DFT results

* wurtzite CoO(0001) with 5.7 bridging OH per nm² (a model of cobalt's native oxide) versus methylated amorphous SiO2 (a model of SiOCH), with 2.8 Si-CH3 and 1.4 OH per nm², initial uptake of bis(ethylcyclopentadienyl)ruthenium after the inhibitor acetic acid (100 Pa; a layer with a one-molecule gap in each cell wherever it stays, which leaves SiOCH with none), precursor at 10 Pa: transition-state theory on r²SCAN+rVV10 (no better than guessing on published processes) (remark: this method missed its lab check on sticking probabilities; first steps on ideal surfaces, not a film's selectivity; one patch of a glass that a learned potential made; the slab may have a lower form; this approach missed its lab check on selectivity; uptake on SiOCH may be too high; uptake on oxidised Co may be too low) decades of uptake selectivity, oxidised Co over SiOCH, at 250 °C -0.9, decades of uptake selectivity, oxidised Co over SiOCH, at 350 °C -0.9